compound	case	theory	remark	result
reaction TaI5* + Si* → TaI4* + SiI* on Si-terminated TaSi2(10-12)	-	rev-vdW-DF2	this method puts whole depositions too far uphill	reaction energy with each species adsorbed separately -1.01 eV
elementary step H2* + Cl* → HCl* + H* on CoSi2(110) with mixed Co/Si termination	-	rev-vdW-DF2	not checked against measurements	reaction energy with each species adsorbed separately 0.96 eV
H-capped silicon (100)-(2×1) surface, one H on each atom of the dimers	reaction Si-H* + Hf(MeCp)2Me(OMe) → Si-Hf(MeCp)2Me* + MeOH (Hf(MeCp)2Me(OMe) = methoxo(methyl)bis(methylcyclopentadienyl)hafnium), simulation cell cross-section 1.18 nm²	HSE06-D3(BJ)//r²SCAN+rVV10	not checked against measurements	reaction energy from the separated reactants to the adsorbed products 0.31 eV; reaction energy from the separated reactants to the separated products 0.42 eV; desorption energy E_des of the gas-phase product 0.12 eV
elementary step HCHO* → HCO* + H* over the silicon-terminated (021) facet of C49-phase TiSi2 (axis convention a < c < b)	-	optB88-vdW//rev-vdW-DF2	not checked against measurements; the surface itself rearranges	reaction energy with each species adsorbed separately 0.48 eV